DFT results

r²SCAN run on perovskite GdTiO3 finished: E_form = -3.49 eV per atom
DD-RSH-CAM with spin-orbit coupling run on RbLuSe2 (R-3m) finished: theoretical DD-RSH-CAM direct–fundamental gap difference Eg,dir − Eg = 0.86 eV